First-principles data

| Formula | Symmetry | System | Method | Remark | Result | measured |
|---|---|---|---|---|---|---|
| KRbSn2O3 | R-3m | neutral Sn vacancy, 28-atom cell, from the pure elements | DFT (PBE) | - | defect formation enthalpy ΔHf 3.93 eV | - |
| Cs6InAs3 | P21/m | - | HSE06@PBE | - | calculated energy gap 1.16 eV | - |
| Hf3SnSi2Ge2O16 | Pmm2 | - | vdW-DF-cx | doubtful: it includes the strain energy of another functional's geometry | heat of formation -2.67 eV atom⁻¹ | - |
| face-centered cubic Cu | - | (001)-oriented surface, 10.9 Å thick | DFT (LDA) | - | WF 4.93 eV | work function 4.59 eV (fcc, single crystal, (001) face) |
| CoFe | R-3m | - | DFT (PBE) | - | DOS within ~0.2 eV of EF 1.162 states/eV per atom; ⟨vF⟩ 2.810 10⁵ m/s; spin polarization ratio near the Fermi energy -44.09 %; maximum spin magnetic moment on a single atom 2.408 μB | Fe0.5Co0.5 (alloy): ordered moment 2.9 μB (for Fe, neutron diffraction) |
| Ge1 S1 Se1 | P3m1, No. 156 | isolated sheet, 1-layer slab | PBEsol+D3 | doubtful | ionisation energy 5.61 eV | - |
| ordered Ni2Ge0.25Si0.75 | Pm, No. 6 | neutral Ni vacancy (site 2 of 8), pure-element reservoirs, 24-atom supercell | DFT (PBE) | doubtful: it includes the strain energy of another functional's geometry | defect formation enthalpy ΔHf 0.91 eV | - |
| ordered Cd0.2Hg0.8Se | I-4m2, No. 119 | (100)-oriented surface, 6.6 Å thick | DFT (PBE) | - | conduction band minimum below the vacuum level 4.65 eV | - |